According to HSE06 hybrid DFT, a neutral H interstitial in Ag9Cu3Sn4 [Pm] (32-atom cell, from the pure elements) (remark: doubtful: it includes the strain energy of another functional's geometry) has an energy of formation of 0.85 eV.
At the DFT (PBEsol) level, the point defect V_{Sc}× (next to 3 As, 2 S and 1 Se) in ordered Sc2AsSe0.5S0.5 [P2/m] (32-atom supercell, elemental reference states) shows an energy of formation of 2.62 eV.